First-principles data

Within DFT (PBEsol), Hf0.5Zr0.5O2 (polar orthorhombic Pca2₁) doped with Be on 3.12% of the cation sublattice and charge-balanced by vacancies on 1.56% of O sites ((111) thin film, +2% epitaxial strain, one Zr16Hf15BeO63 SQS supercell, lowest unconstrained path found for ferroelectric switching of 32 f.u.) (remark: not checked against measurements; the saddle is unconfirmed) is found to have a switching barrier of 21.0 meV per formula unit.
Within r2SCAN+rVV10, polar orthorhombic (Pca21) ZrO2 with Ge on 3.12% of the cation sites and Ti on 3.12% of the cation sites (zero stress, single Zr30GeTiO64 SQS cell, homogeneous polarization switching with polar and spacer layers interchanged) (remark: not checked against measurements) is found to have a switching barrier of 24.3 meV per formula unit, an energy of the reversed state relative to the start, with the dopants left in place of -0.3 meV per formula unit and a spontaneous polarization (half the charge switched along c) of 47.6 μC/cm².
ZrO2 (polar orthorhombic Pca2₁) doped with Lu on 6.25% of the cation sublattice and charge-balanced by vacancies on 1.56% of O sites (biaxially strained (-2%) (111) film, single Zr30Lu2O63 SQS, coherent polarization reversal, O-crossing path through Pbcm (cation planes traversed)) was studied in r2SCAN+rVV10 (remark: not checked against measurements), where its switching barrier equals 122.4 meV per formula unit, its energy of the reversed state relative to the start, with the dopants left in place equals 6.8 meV per formula unit, its spontaneous polarization (half the charge switched along c) equals 65.7 μC/cm² and its spontaneous polarization (normal to the film) equals 39.1 μC/cm².
Within DFT-LDA, Hf0.75Zr0.25O2 (polar orthorhombic Pca2₁) doped with Mg on 6.25% of the cation sublattice and charge-balanced by vacancies on 3.12% of O sites (0 GPa, one Hf23Zr7Mg2O62 quasirandom supercell, spatially uniform +P to −P switching, cross-plane oxygen motion through Pbcm) (remark: not checked against measurements) is found to have a switching barrier of 156.8 meV per formula unit, an energy of the reversed state relative to the start, with the dopants left in place of 14.2 meV per formula unit and a spontaneous polarization (half the charge switched along c) of 69.1 μC/cm².
wurtzite Zn0.67Mg0.33O doped with Ga (4.17% of cation sites), charge-compensated by cation vacancies (2.08% of cation sites) (zero stress, one Zn29Mg16Ga2O48 SQS supercell, coherent switching path through the planar layered-hexagonal structure) was studied in r2SCAN+rVV10 (remark: not checked against measurements), where its switching barrier equals 37.7 meV per formula unit and its energy of the reversed state relative to the start, with the dopants left in place equals -1.7 meV per formula unit.
Within DFT (PBEsol), polar o-Hf0.25Zr0.75O2 with 3.12% of the cations replaced by Ti (zero stress, one Zr24Hf7TiO64 SQS supercell, best unconstrained minimum-energy path found for switching 32 f.u.) (remark: not checked against measurements; its saddle is one of uniform reversal) is found to have a switching barrier of 43.4 meV per formula unit.
Within HSE06 on r2SCAN+rVV10 geometries, polar Pca21 HfO2 containing 12.5 Y atoms per 100 cation sites and 3.12 compensating vacancies per 100 O sites (dopants successively filling adjacent cation sheets normal to [001]) (stress-free Hf28Y4O62 supercell, uniform polarization switching with interchange of the polar and nonpolar layers) (remark: not checked against measurements; a more distorted form of the stress-free polar phase is lower) is found to have a switching barrier of 32.4 meV per formula unit.
polar orthorhombic (Pca21) ZrO2 with Al on 6.25% of the cation sites and H on 3.12% of the anion sites (stress-free, one quasi-random Zr30Al2O62H2 cell, uniform polarization reversal through the tetragonal structure) was studied in r2SCAN meta-GGA (remark: not checked against measurements), where its switching barrier equals 42.0 meV per formula unit, its energy of the reversed state relative to the start, with the dopants left in place equals 34.3 meV per formula unit and its spontaneous polarization (half the charge switched along c) equals 45.8 μC/cm².
Within r2SCAN meta-GGA, polar orthorhombic ZrO2 (space group Pca2₁) (coherent (nucleation-free) switching with polar-spacer role reversal, (101) film, -3% biaxial strain) (remark: not checked against measurements) is found to have a switching barrier of 19.0 meV per formula unit and a spontaneous polarization (half the charge switched along c) of 58.5 μC/cm².
wurtzite GaN with Sr on 8.33% of the cation sites and Si on 8.33% of the cation sites (stress-free, one quasi-random Ga40Sr4Si4N48 cell, lowest unconstrained path found for polarization reversal in 48 formula units) was studied in r2SCAN meta-GGA (remark: not checked against measurements), where its switching barrier equals 87.2 meV per formula unit.
HfO2 (polar orthorhombic Pca2₁) doped with In on 6.25% of the cation sublattice and charge-balanced by vacancies on 1.56% of O sites ((111)-oriented film at +2% epitaxial strain, biaxial, one Hf30In2O63 special quasirandom structure, uniform switching in which polar layers become spacers and vice versa) was studied in r2SCAN+rVV10 (remark: not checked against measurements; another path to the same state is lower), where its switching barrier equals 69.4 meV per formula unit.
wurtzite GaN with Ca on 8.33% of the cation sites and Si on 8.33% of the cation sites ((0001) film at +2% biaxial strain, one quasi-random Ga40Ca4Si4N48 cell, uniform polarization reversal through the layered hexagonal structure) was studied in r2SCAN+rVV10 (remark: not checked against measurements), where its switching barrier equals 447.2 meV per formula unit, its energy of the reversed state relative to the start, with the dopants left in place equals 1.3 meV per formula unit and its spontaneous polarization (half the charge switched along c) equals 125.0 μC/cm².
polar orthorhombic (Pca21) HfO2 with La on 6.25% of the cation sites and compensating vacancies on 1.56% of the O sites ((001) film at +2% biaxial strain, one quasi-random Hf30La2O63 cell, uniform polarization reversal with oxygen crossing the cation planes, through Pbcm) was studied in r2SCAN+rVV10 (remark: not checked against measurements), where its switching barrier equals 161.1 meV per formula unit, its energy of the reversed state relative to the start, with the dopants left in place equals 7.4 meV per formula unit and its spontaneous polarization (half the charge switched along c) equals 69.6 μC/cm².
calcium- and titanium-codoped wurtzite AlN, with 16.7% and 16.7% of cation sites occupied, respectively ((0001) thin film, 0% epitaxial strain, one Al32Ca8Ti8N48 SQS supercell, lowest unconstrained path found for ferroelectric switching of 48 f.u.) was studied in r2SCAN+rVV10 (remark: not checked against measurements), where its switching barrier equals 52.0 meV per formula unit.
polar o-Hf0.5Zr0.5O2 with 12.5% of the cations replaced by Ce (biaxially strained (+2%) (001) film, single Hf14Zr14Ce4O64 SQS, coherent polarization reversal, O-crossing path through Pbcm (cation planes traversed)) was studied in HSE06 on r2SCAN+rVV10 geometries (remark: not checked against measurements), where its switching barrier equals 192.5 meV per formula unit.
Hf0.5Zr0.5O2 (polar orthorhombic Pca2₁) doped with Zn on 3.12% of the cation sublattice and charge-balanced by vacancies on 1.56% of O sites ((001) thin film, +2% epitaxial strain, one Zr16Hf15ZnO63 SQS supercell, lowest unconstrained path found for ferroelectric switching of 32 f.u.) was studied in DFT (PBEsol) (remark: not checked against measurements; the path passes a structure below both polar states; its saddle is one of uniform reversal), where its switching barrier equals 15.4 meV per formula unit.
Within r2SCAN meta-GGA, wurtzite GaN with Mg on 8.33% of the cation sites and Si on 8.33% of the cation sites ((0001) film at -2% biaxial strain, one quasi-random Ga40Mg4Si4N48 cell, lowest unconstrained path found for polarization reversal in 48 formula units) (remark: not checked against measurements) is found to have a switching barrier of 107.8 meV per formula unit.
wurtzite ZnO containing 25 at.% calcium relative to total cations ((0001) thin film, +1% epitaxial strain, one Zn36Ca12O48 SQS supercell, lowest unconstrained path found for ferroelectric switching of 48 f.u.) was studied in r2SCAN+rVV10 (remark: not checked against measurements), where its switching barrier equals 43.7 meV per formula unit.
wurtzite Zn0.67Mg0.33O with Ca on 4.17% of the cation sites (stress-free, one quasi-random Zn30Mg16Ca2O48 cell, uniform polarization reversal through the layered hexagonal structure) was studied in DFT-LDA (remark: not checked against measurements), where its switching barrier equals 49.4 meV per formula unit, its energy of the reversed state relative to the start, with the dopants left in place equals 0.4 meV per formula unit and its spontaneous polarization (half the charge switched along c) equals 82.3 μC/cm².
polar orthorhombic (Pca21) ZrO2 with Nb on 6.25% of the cation sites and N on 3.12% of the anion sites (stress-free, one quasi-random Zr30Nb2O62N2 cell, lowest unconstrained path found for polarization reversal in 32 formula units) was studied in r2SCAN meta-GGA (remark: not checked against measurements; its saddle is one of uniform reversal), where its switching barrier equals 34.5 meV per formula unit.
Within HSE06 on r2SCAN+rVV10 geometries, Hf0.5Zr0.5O2 (polar orthorhombic Pca2₁) doped with Er on 6.25% of the cation sublattice and charge-balanced by vacancies on 1.56% of O sites (biaxially strained (-2%) (001) film, single Hf15Zr15Er2O63 SQS, coherent polarization reversal, O-crossing path through Pbcm (cation planes traversed)) (remark: not checked against measurements) is found to have a switching barrier of 157.4 meV per formula unit.
Within r2SCAN+rVV10, polar orthorhombic (Pca21) HfO2 with Y on 6.25% of the cation sites and Nb on 6.25% of the cation sites ((001)-oriented film at 0% epitaxial strain, biaxial, one Hf28Y2Nb2O64 special quasirandom structure, uniform switching through the t-phase) (remark: not checked against measurements) is found to have a switching barrier of 67.4 meV per formula unit, an energy of the reversed state relative to the start, with the dopants left in place of -3.2 meV per formula unit and a spontaneous polarization (half the charge switched along c) of 53.6 μC/cm².
Hf0.75Zr0.25O2 (polar orthorhombic Pca2₁) doped with Ga on 6.25% of the cation sublattice and charge-balanced by vacancies on 1.56% of O sites (zero stress, single Hf23Zr7Ga2O63 SQS cell, homogeneous polarization switching with polar and spacer layers interchanged) was studied in HSE06 on r2SCAN+rVV10 geometries (remark: not checked against measurements; the band's highest image may be no saddle; may be too low, as this method's own top may lie elsewhere; another path to the same state is lower), where its switching barrier equals 29.6 meV per formula unit.
Within DFT-LDA, polar orthorhombic Hf0.5Zr0.5O2 (space group Pca2₁) ((011) thin film, -3% epitaxial strain, one Hf16Zr16O64 SQS supercell, lowest unconstrained path found for ferroelectric switching of 32 f.u.) (remark: not checked against measurements; the path passes a structure below both polar states) is found to have a switching barrier of 4.5 meV per formula unit.
Within HSE06 on r2SCAN+rVV10 geometries, wurtzite ZnO containing 25 at.% beryllium relative to total cations (ε = +2% (biaxial), (0001) film, Zn36Be12O48 SQS supercell, collective wurtzite-to-wurtzite inversion via the layered-hexagonal geometry) (remark: not checked against measurements) is found to have a switching barrier of 187.0 meV per formula unit.
Within DFT-LDA, wurtzite GaN with Ca on 8.33% of the cation sites and Ti on 8.33% of the cation sites ((0001) film at +2% biaxial strain, one quasi-random Ga40Ca4Ti4N48 cell, uniform polarization reversal through the layered hexagonal structure) (remark: not checked against measurements) is found to have a switching barrier of 345.5 meV per formula unit, an energy of the reversed state relative to the start, with the dopants left in place of 9.2 meV per formula unit and a spontaneous polarization (half the charge switched along c) of 121.7 μC/cm².
Within DFT-LDA, wurtzite GaN containing 33.3 at.% gadolinium relative to total cations ((0001) thin film, -2% epitaxial strain, one Ga32Gd16N48 SQS supercell, lowest unconstrained path found for ferroelectric switching of 48 f.u.) (remark: not checked against measurements) is found to have a switching barrier of 53.5 meV per formula unit.
Mg-doped wurtzite AlN with 12.5% cation substitution and compensating N vacancies on 4.17% of N sites (zero stress, one Al42Mg6N46 SQS supercell, coherent switching path through the planar layered-hexagonal structure) was studied in r2SCAN meta-GGA (remark: not checked against measurements), where its switching barrier equals 155.4 meV per formula unit and its energy of the reversed state relative to the start, with the dopants left in place equals 11.5 meV per formula unit.
Within r2SCAN+rVV10, magnesium- and silicon-codoped wurtzite GaN, with 16.7% and 16.7% of cation sites occupied, respectively ((0001) thin film, -2% epitaxial strain, one Ga32Mg8Si8N48 SQS supercell, lowest unconstrained path found for ferroelectric switching of 48 f.u.) (remark: not checked against measurements) is found to have a switching barrier of 113.2 meV per formula unit.
wurtzite AlN with O on 6.25% of the anion sites and compensating vacancies on 2.08% of the cation sites ((0001) film at +1% biaxial strain, Al47N45O3 cell, lowest unconstrained path found for polarization reversal in 48 formula units) was studied in r2SCAN meta-GGA (remark: not checked against measurements), where its switching barrier equals 76.7 meV per formula unit.
magnesium- and titanium-codoped wurtzite AlN, with 16.7% and 16.7% of cation sites occupied, respectively (ε = -3% (biaxial), (0001) film, Al32Mg8Ti8N48 SQS supercell, collective wurtzite-to-wurtzite inversion via the layered-hexagonal geometry) was studied in r2SCAN meta-GGA (remark: not checked against measurements), where its switching barrier equals 503.5 meV per formula unit, its energy of the reversed state relative to the start, with the dopants left in place equals -0.6 meV per formula unit and its spontaneous polarization (half the charge switched along c) equals 139.9 μC/cm².
magnesium- and silicon-codoped wurtzite AlN, with 8.33% and 8.33% of cation sites occupied, respectively ((0001) thin film, -1% epitaxial strain, one Al40Mg4Si4N48 SQS supercell, lowest unconstrained path found for ferroelectric switching of 48 f.u.) was studied in r2SCAN+rVV10 (remark: not checked against measurements), where its switching barrier equals 86.7 meV per formula unit.